DFT results

When subsurface O_i beneath Al/Ir-terminated IrAl(110) (the most weakly bound atom of an adsorbed layer of 5.9 O atoms/nm² (3 per cell), with the others left on the surface, most stable site up to 2.15 Å deep) is calculated with rev-vdW-DF2 (remark: metastable, as a structure with another adatom moved lies lower), the height h of O above the top atoms of the bare surface is -1.13 Å, the closest oxygen–aluminum contact distance is 1.82 Å, the closest oxygen–iridium contact distance is 2.16 Å, the distance from O to its nearest O neighbor in the adlayer is 2.73 Å and the AIM atomic charge q_O is -1.31 e.
We ran rev-vdW-DF2 on substitutional O at the Si site 4.2 Å below the Ru/Si-terminated CsCl-type RuSi(110) surface (O relaxes off the site) and found that its height h of O above the top atoms of the bare surface is -3.07 Å, its off-center displacement of O is 1.64 Å, its closest oxygen–silicon contact distance is 1.72 Å, its closest oxygen–ruthenium contact distance is 2.14 Å, its AIM atomic charge q_O is -1.26 e and its max. host atom displacement is 0.40 Å.